Calculated properties

1. amorphous SiO2/HfO2 with a mixed-oxide dipole layer (75% Tb, 25% Te): r2SCAN (remark: a learned potential made the glass) threshold-voltage change (ΔVTH) -0.361 V, change in thickness on adding the layer 2.83 Å, ΔE per cation vs. crystalline oxide -0.205 eV